{"formula": "Li3Zr4Ni4In3Pb", "sg": "R3m", "xc": "hybrid DFT (HSE06)", "E_f [eV/atom]": -0.47}
{"formula": "TmTh2Pt2AgSn3", "sg": "P3m1, no. 156", "xc": "r2SCAN+rVV10", "E_f [eV/atom]": -0.97}
{"formula": "infinite-layer LaNiO2", "xc": "r2SCAN+U", "E_f [eV/atom]": -2.44}
{"formula": "La4HfTiNb2O6N6", "sg": "P1, no. 1", "xc": "DFT (r2SCAN)", "E_f [eV/atom]": -2.59}
{"formula": "filled skutterudite LaRu4P12", "xc": "DFT (r2SCAN)", "E_f [eV/atom]": -0.77}
{"formula": "Ca2GeS4", "sg": "Pnma, no. 62", "xc": "r2SCAN+rVV10", "E_f [eV/atom]": -1.61}
{"formula": "HgZn3Sb8", "sg": "P21, no. 4", "xc": "r2SCAN+rVV10", "E_f [eV/atom]": -0.01}
{"formula": "YMgIn3SnN6", "sg": "P21, no. 4", "xc": "DFT (r2SCAN)", "E_f [eV/atom]": -0.49}
{"formula": "PtGeS", "sg": "Pca21, no. 29", "xc": "DFT (r2SCAN)", "E_f [eV/atom]": -0.68}
{"formula": "AgPSe", "sg": "Cmc21, no. 36", "xc": "DFT (r2SCAN)", "E_f [eV/atom]": -0.07}
{"formula": "SrGa2P2", "sg": "R-3m, no. 166", "xc": "DFT (r2SCAN)", "E_f [eV/atom]": -0.79}
{"formula": "Sr3Ca2YAlSn5O18", "sg": "P21", "xc": "hybrid DFT (HSE06)", "E_f [eV/atom]": -2.44}
{"formula": "Fe5Co7Si4", "sg": "P-43m, no. 215", "xc": "DFT (r2SCAN)", "E_f [eV/atom]": -0.41}
{"formula": "LiAgSb", "sg": "F-43m, no. 216", "xc": "DFT (r2SCAN)", "E_f [eV/atom]": -0.30}
{"formula": "MgCo6Ge6", "sg": "P-62m, no. 189", "xc": "DFT (r2SCAN)", "E_f [eV/atom]": -0.08}
{"formula": "Cd2Ga4GeAs4Se4", "sg": "I-4m2, no. 119", "xc": "r2SCAN+rVV10", "E_f [eV/atom]": -0.47}
{"formula": "KIrSe2", "sg": "R-3m, no. 166", "xc": "r2SCAN+rVV10", "E_f [eV/atom]": -0.76}
{"formula": "CuNi3O4", "sg": "C2/m", "xc": "r2SCAN+U+rVV10", "E_f [eV/atom]": -1.11}
{"formula": "BaSr7Ga4Nb4O24", "sg": "P3m1, no. 156", "xc": "PBE0", "E_f [eV/atom]": -2.77}
{"formula": "MgZn2Sb2", "sg": "P-3m1, no. 164", "xc": "DFT (r2SCAN)", "E_f [eV/atom]": -0.19}
{"formula": "chalcopyrite CdSiAs2", "sg": "I-42d", "experiment": "formation enthalpy = -74.5 kJ/mol", "xc": "r2SCAN+rVV10", "E_f [eV/atom]": -0.19}
{"formula": "V2SiAs", "sg": "P-6m2, no. 187", "xc": "DFT (r2SCAN)", "E_f [eV/atom]": -0.40}
{"formula": "AgZnAuSiTe4", "sg": "I-4, no. 82", "xc": "DFT (r2SCAN)", "E_f [eV/atom]": -0.19}
{"formula": "HgGaAlSiAs4", "sg": "P222, no. 16", "xc": "hybrid DFT (HSE06)", "E_f [eV/atom]": -0.24}